4H-silicon carbide [P63mc], C(i)-S(C), 4H polytype, charge +1, spin 1/2, on the hexagonal site of C, about C1 symmetry, nucleus: C with 1 C at 1.42 Å and 3 Si at 1.81 to 1.87 Å, 1.42 Å from the atom with the most spin by PBEsol on HSE06 geometries -> isotropic ¹³C hyperfine coupling constant -5.24 MHz, dipolar ¹³C hyperfine coupling constant T (A∥ = a_iso + 2T) 8.34 MHz, ∫(ρ↑ − ρ↓) dV over the atom's Voronoi cell 0.091 electrons